First-principles data

ordered LaSb0.25P0.75 [Pm-3m, #221] by HSEsol (remark: doubtful: the step to a band edge, which was taken from another method's bands, may not hold here) => calculated band gap 0.00 eV
GeSi2O6 [C222, #21], [001] axis strained by +2%, remaining dimensions unchanged by PBE0@PBE => calculated band gap 6.80 eV
ordered Si0.5Ge0.5 [P6_3mc, #186] by GW (G0W0@PBE) (remark: doubtful: the step to a band edge, which was taken from another method's bands, may not hold here) => calculated band gap 0.76 eV; vs observed: Si0.5Ge0.5 (alloy, amorphous): optical gap 1.43 eV (film, hydrogenated a-Si,Ge:H, about 50 at.% Ge, magnetron sputtered, Tauc plot)
CdHgSnTe4 [I-4, #82] by PBE0 => calculated band gap 1.47 eV
NaLiAu2Te2 [P-3m1, #164] by WC (remark: doubtful: so small a gap may close between the k-points) => calculated band gap 0.03 eV
PtCu3Sn4 [P2/m], -2% biaxial strain in the (010) plane by DFT (PBE) => calculated band gap 0.00 eV
Eu3CoO4 [Pm-3m] by hybrid DFT (HSE06) => calculated band gap 0.00 eV
chromium ditelluride, sheet, -0.8% uniaxial strain along the shortest lattice vector by DFT (PBE) => calculated band gap 0.00 eV
PIN [Amm2, #38], (100)-plane biaxial strain: +2% by DFT (LDA) => calculated band gap 2.41 eV
B2NP [P-6m2], at 2 GPa by GFN1-xTB (tight binding) (remark: doubtful: it relaxed to a cell whose proportions differ from the given one's by over 8%) => calculated band gap 0.63 eV
MgSn3 [P6_3/mmc, #194] by DFT (PBEsol) => calculated band gap 0.00 eV
SrPbSnTiO6 [I-4, #82] by DFT (PBE) => calculated band gap 2.92 eV